Simulation summary

## In2S3/In2S3 bilayer with α-In2Se3-type layers, octahedral sides outward and stacking sequence AcBbA BcCaB, under 8 GPa of vertical compressive stress, atomic planes lettered upward, capitals mark anions
r²SCAN+rVV10 results
remark: not checked against measurements; a layer's own planes slip at some shifts, so it may keep its form only by symmetry
calculated bandgap energy: 1.44 eV

## ZB Zn0.67Mg0.33O:Li (Li on 8.33% of cation sites, compensating V_O on 4.17% of O sites), σ = 0, single SQS configuration, Zn28Mg16Li4O46
DFT (PBEsol) results
remark: the same calculation in HSE06 missed its lab check
calculated bandgap energy (counting any defect levels): 1.36 eV

## antiparallel bilayer of H-WTe2 on PtS2 in AbC AcA stacking, atomic planes listed from the bottom, A/B/C for anions, layers strained to share one in-plane unit cell
HSE06 on r²SCAN+rVV10 geometries results
remark: not checked against measurements
calculated bandgap energy: 0.97 eV

## tetragonal polymorph of HfO2 (P42/nmc) with 6.25% of its cation sites taken by Ba and 6.25% by Mo, σ = 0, single SQS configuration, Hf28Ba2Mo2O64
HSE06 on r²SCAN+rVV10 geometries results
remark: not checked against measurements; the tetragonal cell is distorted, and is tetragonal only on average
calculated bandgap energy (counting any defect levels): 3.43 eV

## wz-AlN alloyed with As at an anion fraction of 2.08%, homogeneous ferroelectric switching via the layered hexagonal (h-BN-like) state, Al48N47As supercell, zero external stress
HSE06 on r²SCAN+rVV10 geometries results
calculated bandgap energy (at the transition state): 4.18 eV

## perovskite BaTiO3 with 2 K on the Ba site and 2 Ta on the Ti site in 8 formula units, space group Cm, single quasi-random configuration, relaxed stress-free cell
HSE06 on r²SCAN+rVV10 geometries results
remark: not checked against measurements
calculated bandgap energy: 3.66 eV

## perovskite BaTiO3 with 1 Bi for Ba and 1 Li for Ba in 8 formula units, lowest arrangement found, stress-free, space group P4mm
HSE06 on r²SCAN+rVV10 geometries results
remark: not checked against measurements
calculated bandgap energy: 3.45 eV

## polar orthorhombic (Pca21) Hf0.5Zr0.5O2 with uncompensated vacancies on 3.12% of the O sites, (111) film at 0% biaxial strain, one quasi-random Hf16Zr16O62 cell, lowest unconstrained path found for polarization reversal in 32 formula units
HSE06 on r²SCAN+rVV10 geometries results
calculated bandgap energy (at the transition state): 2.56 eV